Simulation summary

MEAM (force field) predicts that a (110)-oriented Ca4 Mg1 surface in I4/m (d_slab = 6.8 Å) has a surface energy σ of 0.41 J/m².